Calculated properties

* LiMg2Al2NbSi2O12 (P2_1): hybrid DFT (HSE06) computed band gap 5.29 eV
* GaAlAs2 (Pna2_1): DFT (r2SCAN) computed band gap 1.64 eV